First-principles data

An H atom (neighbours Zn at 1.72 Å (which has 4 O), In at 2.13 Å (6 O); nearest O at 2.17 and 2.52 Å) with the most spin in its sphere at interstitial H (charge 0; as H on metal; nearest metals Zn at 1.7 Å, In at 2.1 Å, In at 2.7 Å, In at 3.1 Å and Ga at 3.3 Å) in InGaZnO4 in the amorphous phase was studied in DFT-r2SCAN (remark: a learned potential made the glass; the structure isn't a minimum in HSE06; this form is never the stable one in HSE06), where its net s spin on the atom (in its PAW sphere) equals 0.197 electrons.
Within HSE06 on r²SCAN geometries, an In atom (neighbours O at 2.12, 2.12, 2.34 and 2.35 Å; H at 2.42 Å; nearest metal Zn at 2.84 Å; 1.94 Å from the defect) with the most spin in its sphere at an O vacancy holding one H (charge 0; as H on metal; the missing O was bonded to 1 In and 3 Zn; nearest metals Zn at 1.7 Å, In at 1.9 Å, Zn at 2.1 Å, Zn at 2.6 Å and Zn at 3.5 Å) in non-crystalline In–Ga–Zn oxide with [In]:[Ga]:[Zn] = 1:1:2 (remark: a learned potential made the glass; it may ionize in a larger cell; this form is never the stable one in HSE06) is found to have a net s spin on the atom (in its PAW sphere) of 0.223 electrons, a net p spin on the atom (in its PAW sphere) of 0.073 electrons and a net d spin on the atom (in its PAW sphere) of 0.003 electrons.
An O atom (neighbours Ga at 1.96 Å (which has 3 O), Zn at 1.97 Å (4 O), Ga at 2.03 Å (5 O), In at 2.19 Å (5 O); 2.45 Å from the defect) at an O vacancy (charge +1; the missing O was bonded to 1 In and 2 Ga; nearest metals Ga at 1.8 Å, In at 2.3 Å, Ga at 2.6 Å, Ga at 3.4 Å and Ga at 3.8 Å) in non-crystalline In–Ga–Zn oxide with [In]:[Ga]:[Zn] = 2:3:1 was studied in DFT-r2SCAN (remark: a learned potential made the glass; this form is never the stable one in HSE06), where its net s spin on the atom (in its PAW sphere) equals 0.017 electrons and its net p spin on the atom (in its PAW sphere) equals 0.063 electrons.
Within HSE06 on r²SCAN geometries, a Ga atom (neighbours O at 1.81, 1.86, 1.87 and 1.91 Å; nearest metal Ga at 3.05 Å; 4.68 Å from the defect) at an O vacancy (charge +1; the missing O was bonded to 1 Ga and 3 Zn; nearest metals Ga at 1.8 Å, Zn at 2.1 Å, Zn at 2.7 Å, Ga at 2.8 Å and Zn at 3.1 Å) in amorphous Ga-Zn-O with Ga:Zn = 1:1 (remark: a learned potential made the glass; this form is never the stable one in HSE06) is found to have a net s spin on the atom (in its PAW sphere) of 0.002 electrons, a net p spin on the atom (in its PAW sphere) of 0.003 electrons and a net d spin on the atom (in its PAW sphere) of 0.001 electrons.
Within DFT-r2SCAN, a Zn atom (neighbours O at 1.89, 1.97 and 2.04 Å; nearest metal Ga at 2.61 Å; 2.54 Å from the defect) at an O vacancy holding one H (charge 0; as H on metal; the missing O was bonded to 2 Ga and 1 Zn; nearest metals Ga at 1.9 Å, Ga at 2.0 Å, Ga at 2.5 Å, Zn at 2.5 Å and Zn at 3.1 Å) in amorphous Ga-Zn oxide (Ga:Zn = 1:5) (remark: a learned potential made the glass; this form is never the stable one in HSE06) is found to have a net s spin on the atom (in its PAW sphere) of 0.023 electrons, a net p spin on the atom (in its PAW sphere) of 0.025 electrons and a net d spin on the atom (in its PAW sphere) of 0.037 electrons.
Within LAK on r²SCAN geometries, an In atom (neighbours O at 2.10, 2.16, 2.20, 2.21, 2.35 and 2.52 Å; nearest metal Zn at 3.12 Å; 4.36 Å from the defect) at an O vacancy (charge +1; the missing O was bonded to 1 In and 3 Zn; nearest metals Zn at 1.9 Å, Zn at 2.0 Å, Zn at 2.4 Å, In at 2.6 Å and Zn at 3.1 Å) in amorphous In-Zn-O with In:Zn = 1:3 (remark: a learned potential made the glass; it may ionize in a larger cell; this form is never the stable one in HSE06) is found to have a net s spin on the atom (in its PAW sphere) of 0.003 electrons, a net p spin on the atom (in its PAW sphere) of 0.000 electrons and a net d spin on the atom (in its PAW sphere) of 0.000 electrons.
A Ga atom (neighbours O at 1.86, 1.89 and 1.89 Å; nearest metal Ga at 2.80 Å; 1.6 Å from the defect) with the most spin in its sphere at an O vacancy (charge +1; the missing O was bonded to 3 Ga; nearest metals Ga at 1.6 Å, Ga at 1.8 Å, Ga at 2.1 Å, Ga at 3.2 Å and Ga at 3.9 Å) in amorphous In-Ga-O with In:Ga = 1:5 was studied in LAK on r²SCAN geometries (remark: a learned potential made the glass; this form is never the stable one in HSE06), where its net s spin on the atom (in its PAW sphere) equals 0.083 electrons, its net p spin on the atom (in its PAW sphere) equals 0.096 electrons and its net d spin on the atom (in its PAW sphere) equals 0.012 electrons.
An In atom (neighbours O at 2.11, 2.17, 2.18, 2.19, 2.21 and 2.23 Å; nearest metal Zn at 2.88 Å; 3.48 Å from the defect) at an O vacancy holding one H (charge 0; as H on metal; the missing O was bonded to 2 In and 2 Zn; nearest metals Zn at 1.9 Å, In at 2.0 Å, Zn at 2.0 Å, In at 2.5 Å and In at 3.5 Å) in non-crystalline In–Ga–Zn oxide with [In]:[Ga]:[Zn] = 2:1:3 was studied in DFT-r2SCAN (remark: a learned potential made the glass; it may ionize in a larger cell; this form is never the stable one in HSE06), where its net s spin on the atom (in its PAW sphere) equals 0.002 electrons, its net p spin on the atom (in its PAW sphere) equals 0.000 electrons and its net d spin on the atom (in its PAW sphere) equals 0.000 electrons.